Calculated properties

amorphous multicomponent oxide with In, Ga and Zn cations in a mole ratio of 1:2:1, Zn atom (bonded to 5 O; 3.62 Å from the defect) at an O vacancy with one H 3.5 Å away (charge -1; as H on metal; the missing O was bonded to 1 In and 2 Ga; the metals nearest to the vacant site are In at 1.5 Å, Ga at 1.7 Å, In at 2.6 Å, Ga at 2.9 Å and Ga at 3.2 Å) by HSE06 on r²SCAN geometries (remark: such values missed their lab check; a learned potential made the glass; metals trap two of the electrons, and in HSE06 such forms are almost never as stable as charge +1) => nuclear quadrupole coupling constant C_Q of ⁶⁷Zn 11.8 MHz
unsupported 4-cation-layer (101) slab cleaved from ferroelectric o-Hf₀.₅Zr₀.₅O₂ (Pca21), polar axis c, Hf and Zr in alternate planes, with 1 × (OH⁻ added on the positive face and H⁺ added on the negative face) per 37 Å² cell by r²SCAN+rVV10 (remark: not checked against measurements) => percent change in the distance between cation planes 2 and 3 with respect to the bulk (counting from the positively polarized surface) 6.8 %, percent change in the distance between cation planes 3 and 4 with respect to the bulk (counting from the positively polarized surface) -12.1 %
TiN(111), with a full layer of O in the places of the next N, and H on one O in three, band of the antisymmetric deformation of CH3 bonded to Si (6 modes per cell) at the reacting site after the step O-H* + SiMe3(NMe2) → O-SiMe3* + HNMe2, 0.9 nm² cell by rev-vdW-DF2 (remark: such values missed their lab check in r2SCAN+rVV10; an idealized termination; the product may have lower forms) => intensity-weighted ⟨ν̃_harm⟩ 1426 cm⁻¹
α-cristobalite SiO₂(101) slab with single (Q3) silanols at a coverage of 4.9 nm⁻², Ir atom (in a molecule with no bond to the surface; bonded to 9 C) of intact adsorbed (1,3-cyclohexadiene)(methylcyclopentadienyl)iridium, coverage 0.61 per nm² by PBEsol ΔSCF on r²SCAN+rVV10 geometries (remark: not checked against measurements; less sure for a transition metal in a compound) => core-level Ir 4f7/2 binding-energy shift (relative to Ir bonded to 9 C in gaseous Ir(MeCp)(chd)) 0.09 eV